compound; symmetry; case; method; remark; result
orthorhombic CaHfO3; Pnma; absolute temperature 600 K; r2SCAN; -; "lattice thermal conductivity 2.7 W/(m K); isotopically pure lattice thermal conductivity 2.7 W/(m K); lattice thermal conductivity in 100 nm grains 2.3 W/(m K); lattice thermal diffusivity 0.87 mm²/s; isochoric heat capacity 3.06 MJ/(m³ K); heat capacity weighted anharmonic linewidth percent of frequency 5.6"
AuF4; Fdd2; at 300 K; r2SCAN; -; "lattice thermal conductivity (a) 1.3 W/(m K); lattice thermal conductivity (b) 1.6 W/(m K); lattice thermal conductivity (c) 0.92 W/(m K)"
monoclinic As2Te5; C2/m; absolute temperature 600 K; r²SCAN+rVV10; "metallic, and in good metals electrons carry most of the heat; the lattice part leaves out scattering by electrons, so may be too high"; "lattice thermal conductivity (a) 0.41 W/(m K); lattice thermal conductivity (b) 1.4 W/(m K); lattice thermal conductivity (c) 0.40 W/(m K)"
rhombohedral Ba2AlTaO6; R-3m; absolute temperature 300 K; r2SCAN; -; "lattice thermal conductivity (a) 4.7 W/(m K); lattice thermal conductivity (b) 4.7 W/(m K); lattice thermal conductivity (c) 5.7 W/(m K)"
monoclinic ThSe3; P2_1/m; absolute temperature 300 K; r²SCAN+rVV10; -; "lattice thermal conductivity 2.9 W/(m K); isotopically pure lattice thermal conductivity 2.9 W/(m K); lattice thermal conductivity in 100 nm grains 1.9 W/(m K); lattice thermal diffusivity 2.1 mm²/s; isochoric heat capacity 1.37 MJ/(m³ K); heat capacity weighted anharmonic linewidth percent of frequency 1.4"
orthorhombic Sr2SnN2; Cmce; absolute temperature 300 K; r2SCAN; "metallic, and in good metals electrons carry most of the heat; the lattice part leaves out scattering by electrons, so may be too high"; "lattice thermal conductivity 3.7 W/(m K); isotopically pure lattice thermal conductivity 3.7 W/(m K); lattice thermal conductivity in 100 nm grains 2.5 W/(m K); lattice thermal diffusivity 2.0 mm²/s; isochoric heat capacity 1.81 MJ/(m³ K); heat capacity weighted anharmonic linewidth percent of frequency 1.9"
β-ZrSi; -; absolute temperature 600 K; r2SCAN; "metallic, and in good metals electrons carry most of the heat; by r2SCAN, their part is 55 W/(m K) at 300 K; the lattice part leaves out scattering by electrons, so may be too high"; "lattice thermal conductivity (a) 16 W/(m K); lattice thermal conductivity (b) 15 W/(m K); lattice thermal conductivity (c) 19 W/(m K)"
trigonal Ba6PtTi5O18; P3m1; absolute temperature 300 K; r2SCAN; -; "lattice thermal conductivity (a) 2.5 W/(m K); lattice thermal conductivity (b) 2.5 W/(m K); lattice thermal conductivity (c) 2.2 W/(m K)"